Simulation summary

When B(SMe)3 at 250 °C is calculated with PySCF (B3LYP, small basis), the reaction energy on oxide is -0.50 eV and the log10 of the selectivity for oxide is 0.09.

When Ge(OMe)(N1CCC1)3, 100 °C is calculated with B3LYP-D3(BJ), the reaction energy on oxide is -0.51 eV.

We ran B3LYP-D3(BJ) on SiHF2(NHiPr), 450 °C and found that its reaction energy on oxide is -0.61 eV.

We ran PySCF (B3LYP, small basis) on BCl3 (T = 200 °C) and found that its reaction energy on oxide is -0.56 eV, its log10 of the selectivity for oxide is -2.90, its log10 of the exposure that coats the hole, in Pa·s is 3.21 and its log10 of the slower surface's coated share is -2.41.

When BMeCl(OCH2CF3), 375 °C is calculated with PySCF (B3LYP, small basis), the reaction energy on oxide is -0.35 eV, the log10 of the selectivity for oxide is -3.24, the log10 of the exposure that coats the hole, in Pa·s is 3.58 and the log10 of the slower surface's coated share is -2.75.

We ran our DFT code (PBE-D3) on N,N,N′,N′,N′′,N′′,1-heptamethylsilanetriamine at 400 °C and found that its reaction energy on oxide is -0.74 eV, its log10 of the selectivity for oxide is 5.88 and its log10 of the slower surface's coated share is -5.40.

When GeF3(NMe2), 200 °C is calculated with B3LYP-D3(BJ), the reaction energy on oxide is -0.21 eV.

We ran B3LYP-D3(BJ) on SiH2(N1CCCC1)2 (T = 100 °C) and found that its reaction energy on oxide is -0.64 eV.

When N-(trimethylsilyl)dimethylamine at 200 °C is calculated with our DFT code (PBE-D3), the reaction energy on oxide is -0.72 eV, the log10 of the selectivity for oxide is 8.20 and the log10 of the slower surface's coated share is -7.72.

When B(C(C(F)(F)F)C(F)(F)F)(N(C)CC(F)(F)F)2, 450 °C is calculated with our DFT code (PBE-D3), the reaction energy on oxide is -0.51 eV, the log10 of the selectivity for oxide is 1.78, the log10 of the exposure that coats the hole, in Pa·s is 9.59 and the log10 of the slower surface's coated share is -1.31.

We ran our DFT code (PBE-D3) on MeB(SMe)2 at 350 °C and found that its reaction energy on oxide is -0.33 eV, its log10 of the selectivity for oxide is -1.09 and its log10 of the exposure that coats the hole, in Pa·s is 4.82.

We ran our DFT code (PBE-D3) on the B(CH3)2Cl precursor at a process temperature of 200 °C and found that its reaction energy on oxide is -0.37 eV, its log10 of the selectivity for oxide is -2.90 and its log10 of the exposure that coats the hole, in Pa·s is 1.53.